Simulation summary

RPBE//r²SCAN+rVV10 run on SiO2(101) surface (α-cristobalite) bearing 4.9 OH/nm² as single silanols, reaction O-Si(nPr)Cl2* + H2O + H2O → O-Si(nPr)Cl(OH)* + HCl + H2O (co-reactant's ligand exchange; following O-H* + Si(nPr)Cl3 → O-Si(nPr)Cl2* + HCl; the grafted Si is bonded to one O of the surface), 1.63 nm² supercell (remark: not checked against measurements) finished: co-adsorption energy of both molecules before reaction (negative if bound) = -0.47 eV, reaction energy (from the separated reactants to the separated products) = -0.21 eV, reaction energy (from the separated reactants to the separated products, at the best site found) = -0.22 eV, reaction energy (from the separated reactants to the adsorbed products, before desorption) = -0.52 eV, desorption energy of both gaseous products = 0.31 eV